{"formula": "Fe3Ni2", "sg": "#123", "case": "(105)-oriented surface", "xc": "r2SCAN meta-GGA", "workfunction [eV]": 4.88}
{"formula": "LiCa2Si2", "sg": "#127", "xc": "r2SCAN meta-GGA", "average volume per atom [Å³/atom]": 23.7}
{"formula": "Cu2ZnGeTeS3", "sg": "P1", "xc": "HSE06 hybrid DFT", "calculated direct band gap [eV]": 1.52, "calculated band gap with SOC [eV]": 1.47}
{"formula": "NaCaAsO4", "sg": "Cmcm", "xc": "r2SCAN meta-GGA", "E_form [eV atom⁻¹]": -2.28}
{"formula": "Co5GaS8", "sg": "#216", "case": "(100)-oriented surface", "xc": "r2SCAN meta-GGA", "surface energy σ [J/m²]": 0.79}
{"formula": "BaMg2P2", "sg": "#164", "xc": "r2SCAN0", "magnetic moment [μ_B/atom]": 0.00}
{"formula": "2H-PbI2", "sg": "P-3m1", "case": "(0001) surface", "xc": "r2SCAN+rVV10", "E_vac − E_VBM [eV]": 6.56}
{"formula": "Th2NiSi2", "sg": "#12", "xc": "r2SCAN meta-GGA", "modulus of rigidity [GPa]": 52, "modulus of elasticity in tension [GPa]": 135}
{"formula": "Na2HgGeSe4", "sg": "#121", "xc": "r2SCAN meta-GGA", "average volume per atom [Å³/atom]": 24.7}
{"formula": "CaFeO3 (calcium ferrate(IV))", "sg": "#62", "case": "(100)-oriented surface", "xc": "r2SCAN meta-GGA", "workfunction [eV]": 5.64}
{"formula": "Co6Si2B", "sg": "P-62m", "case": "(10-10) surface", "xc": "r2SCAN meta-GGA", "workfunction [eV]": 4.78}
{"formula": "MoSi2-type FeAl2", "sg": "I4/mmm", "case": "no spin", "xc": "r2SCAN meta-GGA", "compression modulus [GPa]": 164}